crystal; symmetry; system; method; remark; result
HfZrO₄; Pc; (Hᵢ–C_O) defect complex, polar orthorhombic phase, Hf and Zr in alternate (001) planes, charge 0, spin 1/2, on the O site with 2 Hf and 1 Zr at a mean 2.11 Å, about C1 symmetry, nucleus: O with 2 Hf at 2.04 to 2.19 Å and 1 Zr at 2.14 Å, 2.63 Å from the atom with the most spin; PBEsol on HSE06 geometries; this charge is never the stable one; "isotropic hyperfine parameter a for ¹⁷O -17.7 MHz; ¹⁷O anisotropic hfi parameter (A∥ − a)/2 -10.4 MHz; CQ(¹⁷O) 1.01 MHz; Voronoi spin population of the atom 0.067 electrons"
Hf₀.₅Zr₀.₅O₂:Sc (Pca2₁, 6.25% cation-site substitution, 1.56% of O sites vacant for charge balance); -; (111) film at -1% biaxial strain, one quasi-random Hf15Zr15Sc2O63 cell; r²SCAN+rVV10; -; "Bader charge of Sc (average) 2.11 e; Bader charge of Hf (average) 2.72 e; Bader charge of Zr (average) 2.69 e; Bader charge of O (average) -1.36 e"
ZnF2(110); -; reaction Zn* + 2 F* + 2 Al(CH3)3(g) → Zn vacancy + Zn(CH3)2(g) + 2 AlF(CH3)2(g) at a top Zn atom (originally bonded to 5 F), 1.65 nm² cell; r²SCAN+rVV10; this method missed its lab check on which materials etch; overall reaction energy per atom removed 1.49 eV
gas-phase dissociative electron attachment e⁻ + HfF4(NCMe) → HfF3(NCMe) + F⁻; -; NCMe: acetonitrile; B2GP-PLYP-D3(BJ)//ωB97X-D3(BJ); not checked against measurements; Eth (thermochemical, 0 K) 3.25 eV
the aqueous equilibrium [Mg(H2PO4)(H2O)5]⁺ ⇌ [Mg(HPO4)(H2O)5] + H⁺; -; ligand, in any protonation state: phosphate; PBE0-D3(BJ)/SMD//B3LYP-D4 with 12 explicit outer waters; "the same calculation in ωB97M-V/SMD missed its lab check; the method's mean absolute error on like measurements is 2.2 log units"; dissociation constant (pKa, 25 °C) 2.9
H-free amorphous silicon oxycarbide (9% C) with one extra In atom; -; charge +3, Fermi level at mid-gap, mean over cells' lowest sites; DD-PBE0 on r²SCAN geometries; "not checked against measurements; the glass is a bond-switching model"; dissolution energy with respect to a free In atom 3.41 eV
Mo₃Si; Pm3̄n; migration of the fluorine interstitial, under 1 bar of F2, as if the solution stayed dilute and no compound formed; PBEsol + harmonic transition-state theory on rescaled r²SCAN geometries and vibrations; not checked against measurements; "base-10 logarithm of the permeability in atoms per meter per second at 100 °C -14.5; base-10 logarithm of the permeability in atoms per meter per second at 400 °C 0.0; base-10 logarithm of the permeability in atoms per meter per second at 800 °C 6.7"
dissociation of adsorbed SiH into H* and Si* on Mo(110) at a Si precoverage of 14.3 nm⁻²; -; 1.12 nm² cell; harmonic transition-state theory on optB88-vdW//rev-vdW-DF2; "the same calculation in rev-vdW-DF2 missed its lab check on clean surfaces' barriers; the surface itself rearranges"; "base-10 logarithm of the forward reaction rate constant in s⁻¹ at 200 °C 10.5; base-10 logarithm of the forward reaction rate constant in s⁻¹ at 300 °C 10.9; base-10 logarithm of the forward reaction rate constant in s⁻¹ at 400 °C 11.2"
reaction CH₃CCl₃(g) → CCl₃CH₂(g) + H(g); -; parent molecule: 1,1,1-trichloroethane; CCSD(T)//ωB97X-D3(BJ); not checked against measurements; BDE(0 K) 4.40 eV
SiO₂/relaxed Si₀.₅Ge₀.₅(001); -; mean line of the regular Si atoms inside the Si0.5Ge0.5 in a stack; HSE06 ΔSCF; "one small model of the interface; the alloy is an ordered stand-in"; Si 2p core-level binding energy with respect to the valence band maximum of Si₀.₅Ge₀.₅, calibrated against one experimental line 99.61 eV
hydroxylated monoclinic HfO2(-111), with 2.3 terminal OH and 2.3 bridging OH per nm²; -; "band of the antisymmetric C-H stretch of CH2 bonded to C and S (mixed with the antisymmetric C-H stretch of CH3 bonded to C; one mode per cell) at the reacting site after the step OH* + EtSH → SEt* + H2O, 1.3 nm² cell"; r²SCAN+rVV10; "not checked against measurements; the product may have lower forms"; infrared band strength per cell for out-of-plane polarisation 3.9 km/mol
amorphous InGaO_x (In/Ga = 1/1); -; "O atom (bonded to 1 In and 2 Ga; 3.26 Å from the defect) at interstitial H (charge +1; as a hydroxyl; nearest metals Ga at 2.4 Å, In at 2.6 Å, Ga at 2.9 Å, In at 3.0 Å and In at 3.2 Å)"; LAK on r²SCAN geometries; "such values missed their lab check; a learned potential made the glass"; ¹⁷O quadrupolar coupling constant C_Q 3.53 MHz
AlMe2Cl adsorbed on fluorinated bixbyite In2O3(111), with 3.4 bridging F per nm²; -; coverage 0.56 per nm², intact; RPBE-D3//r²SCAN+rVV10; "not checked against measurements; at best metastable, as a reacted form is lower in r2SCAN+rVV10"; adsorption energy relative to ½ [AlMe2Cl]2 -1.24 eV
wurtzite AlN with Mg on 16.7% of the cation sites and Si on 16.7% of the cation sites; -; (0001) film at -3% biaxial strain, one quasi-random Al32Mg8Si8N48 cell; r²SCAN+rVV10; this method missed its lab check; kt² 2.5 %
WSi2; I4/mmm; C11b structure, under a constant hydrostatic pressure of 4 GPa, in tension along [001], other stresses relaxed, stress and strain counted from the hydrostatic state; DFT-r2SCAN; past the first instability in r2SCAN; "length of the most stretched W–Si bond at 10% tensile strain 2.885 Å; length of the most stretched W–Si bond at 12.5% tensile strain 2.964 Å; length of the most stretched W–Si bond at 15% tensile strain 3.051 Å; length of the most stretched W–Si bond at 17.5% tensile strain 3.138 Å; length of the most stretched W–Si bond at 20% tensile strain 3.232 Å; length of the most stretched W–Si bond at 22.5% tensile strain 3.321 Å"
Si; -; point defect Cdᵢ, net spin 1 μB at charge +1 and 0 μB at charge 0, in a metastable form at charge +1; DD-r²SCAN; "one charge is never the lowest (negative U); such values missed their lab check"; "E_rel (q = +1, from the q = 0 geometry) 0.18 eV; E_rel (q = 0, from the q = +1 geometry) 0.58 eV"
β-Si₃N₄(0001) with 6.0 surface NH₂ and 6.0 surface NH species per square nanometre; -; "reaction Hf-N-H* + Ti(NMe2)4 → Hf-N-Ti(NMe2)3* + HNMe2 (next cycle's ligand exchange; following N-H* + HfCl4 → N-HfCl3* + HCl and then N-HfCl3* + NH3 → N-HfCl2(NH2)* + HCl and then N-HfCl2(NH2)* + NH3 → N-HfCl(NH2)2* + HCl and then N-HfCl(NH2)2* + NH3 → N-Hf(NH2)3* + HCl; the grafted Hf is bonded to one N and two NH2 of the surface), 1.50 nm² cell"; r²SCAN+rVV10; -; "zero-point energy correction to the activation energy from the adsorbed state -0.08 eV; ZPE contribution to the saddle-point energy relative to the separated reactants -0.08 eV; zero-point correction to E_ads before reaction 0.00 eV; ΔE_ZPE of the overall reaction, from separated reactants to separated products 0.01 eV"
InGaZnO4; P2/m; Li on Zn's site next to a vacancy of In, with its cations ordered, on the In site with 6 O neighbours at a mean 2.19 Å, net spin 3 μB at charge +1 and 2 μB at charge 0; DD-r²SCAN + one-dimensional multiphonon theory with HSE06 coupling; "the same atoms are lower as another defect; from an extrapolated curve; such values missed their lab check badly, and real capture can be far faster"; direct multiphonon hole capture cross-section at 300 K, charge state 0 1.9e-14 cm²
a-In–Ga–Zn–O with cation ratio In:Ga:Zn = 1:4:1; -; "Zn atom (bonded to 4 O; 2.98 Å from the defect) at an O vacancy (charge 0; the missing O was bonded to 1 In and 1 Ga; nearest metals Ga at 1.6 Å, In at 1.7 Å, Ga at 2.8 Å, Zn at 3.0 Å and Ga at 3.7 Å)"; HSE06 on r²SCAN geometries; "such values missed their lab check; a learned potential made the glass"; ⁶⁷Zn quadrupole coupling constant (C_Q) 14.6 MHz
single gas-phase pair of neutral V and Ir atoms; -; lowest electronic state found, classical scattering by the repulsive part of the potential, V striking Ir at rest, by laboratory energy; scalar-relativistic r²SCAN; not checked against measurements; "nuclear stopping cross section per target atom at a projectile energy of 127 eV 166 eV Å²; nuclear stopping cross section per target atom at a projectile energy of 380 eV 332 eV Å²; nuclear stopping cross section per target atom at a projectile energy of 1265 eV 644 eV Å²; nuclear stopping cross section per target atom at a projectile energy of 3795 eV 1050 eV Å²"
reaction Ti(cyclo[CCHCHCHCH])* → Ti* + cyclo[CCHCHCHCH]* on Si-terminated C54-TiSi2(111) precovered with 8.8 Si per nm²; -; 1.36 nm² cell; RPBE//rev-vdW-DF2; this method puts whole depositions too far uphill; reaction energy E_rxn, non-interacting separate adsorbates 1.75 eV
β-ZrF₄ (1̄11) surface; -; reaction Zr* + 4 F* + 2 Hacac(g) → Zr vacancy + ZrF2(acac)2(g) + 2 HF(g) at a top Zr atom (originally bonded to 6 F), 1.80 nm² cell; rev-vdW-DF2//r²SCAN+rVV10; r2SCAN+rVV10 missed its lab check on which materials etch; overall reaction energy per atom removed 1.79 eV
the first intermediate in the aqueous cleavage of the Si-N bond of Si(NHSiH3)2(NH2)-NH2 (a cluster model of silicon nitride) by F⁻; -; "3 further explicit waters, etchant at 1 mol/L, associative path; at this point: adduct"; B3LYP-D4/C-PCM; -; "internuclear distance of the scissile Si–N bond to the leaving group 1.775 Å; interatomic distance between Si and F in the new bond 1.882 Å; new bond–leaving group bond angle 85 degrees"
gas-phase dissociative electron attachment e⁻ + Ga(C5Me5)Me2 → GaMe2⁻ + C5Me5; -; -; r²SCAN-D4//ωB97X-D3(BJ); not checked against measurements; Eth (thermochemical, 0 K) 1.63 eV
free-standing (10-11) film of 3 cation layers cut from hexagonal (P-3m1) La2O3; -; indexed on a 3.9 × 3.9 × 6.1 Å cell, bare; r²SCAN+rVV10; "not checked against measurements; the film left that phase as it relaxed, and what it became depends on the search"; "average M–O_3c bond length at the higher-vacuum-level surface 2.37 Å; mean net atomic charge from Bader analysis for oxygen bonded to 3 cations at the surface with the higher vacuum energy level -1.36 e; average M–O_4c bond length at the higher-vacuum-level surface 2.41 Å; mean net atomic charge from Bader analysis for oxygen bonded to 4 cations at the surface with the higher vacuum energy level -1.35 e"
gaseous Cr(CO)3⁻; -; sextet, anion of: tricarbonylchromium; B2GP-PLYP-D3(BJ)//ωB97X-D3(BJ); "the quartet is spin-contaminated, so the true gap may differ much; a ground state's spin is unsure"; electronic spin-state splitting E_quartet − E_sextet 0.47 eV
a-SiO₂ (normal density, bond-switching model); -; reaction Si-O + H2O → Si-OH + H-O of one molecule with one Si-O bond, at one 1.63 Å bond picked for a low transition state, with the attacked Si bonded to 4 O, and the leaving O to 2 Si at an angle of 130° to the bond; PBE0-D3(BJ) on r²SCAN+rVV10 geometries; "not checked against measurements; the glass is a bond-switching model"; initial-state energy (molecule next to the bond) referenced to the free gas and the bare glass -0.22 eV
interstitial O in a stack of monoclinic ZrO2(010) between TiN(001) electrodes; -; 2.1 Å from the electrode's outer plane at interface 2, 9.2×10¹³ per cm²; DFT-r2SCAN; "one site in one model; the defect moves or rebonds away from this site"; "number of electrons transferred from the defect to the electrode (Bader) -0.62; minimum bond length at the O atom (O–Ti bond) 2.14 Å; Bader charge of the O atom -1.37 e"
aqueous [Ce(C3H3O4)(OH)(H2O)6]²⁺; -; "square antiprismatic, singlet, ligand bound by 1 carboxyl O, protonated at carboxyl O; ligand, in any protonation state: malonate"; B3LYP-D4/C-PCM with 12 explicit outer waters; -; "average distance from cerium to the coordinated carboxyl oxygen 2.309 Å; average Ce–O distance to the hydroxo ligands 2.057 Å; Ce–water bond distance (avg.) 2.508 Å; number of H-bonds donated by the solute to the outer waters 10; H-bond count with outer waters (solute as acceptor) 1"
reaction Ru(C2H5)Cp(CO)2* + O* → Ru(cyclo[CCHCHCHCH])(C2H5)(CO)2* + OH* on Ru(0001) precovered with 7.5 O per nm²; -; 1.59 nm² cell; harmonic transition-state theory on RPBE//rev-vdW-DF2; "an adsorbed state may be short-lived; a lower minimum lies just before the saddle; may be too fast, as any rise to the separated fragments isn't counted"; "log10 of the site-normalized forward rate constant in s⁻¹ at unit coverages, 200 °C 8.9; log10 of the site-normalized forward rate constant in s⁻¹ at unit coverages, 300 °C 9.7; log10 of the site-normalized forward rate constant in s⁻¹ at unit coverages, 400 °C 10.2"
Sr in place of Hf paired with a vacancy of O at the 180° domain wall on (010) in polar orthorhombic (Pca21) HfO2; -; with the tetragonal pattern kept and the polar layers in register, charge 0, defect at (0, 0, 0) and (0.25, -0.25, 0.25) of the non-polar parent's cell, 3-fold O site, one defect per 53 Å² of wall; r²SCAN+rVV10; "not checked against measurements; the defect partly reverses its neighbours; the defect changes its form as the wall passes; a layer can be half reversed, so the wall's places are only nominal"; energy of attraction between the defect and the domain wall (negative if they repel) 0.656 eV
SiCH3 adsorbed on Ir(111); -; -; rev-vdW-DF2; -; "closest Si(ads)–Ir(surf) contact 2.34 Å; d(C–H) in the adsorbate 1.10 Å; d(C–Si) in the adsorbate 1.86 Å"